Computed values

formula, case, functional, remark, "log10 γ (reaction probability per gas-phase collision with the surface, no blocking by the layer, 300 °C)"
splitting of surface-bound HCOOH into surface-bound HCOO and H on the rhodium (111) surface already carrying 1.9 ethylcyclopentadienyl ligands per square nanometer, supercell area of 1.57 nm², harmonic transition-state theory on optB88-vdW//rev-vdW-DF2, the same calculation in rev-vdW-DF2 missed its lab check on clean surfaces' barriers; any barrier to entering the layer is left out, 0.0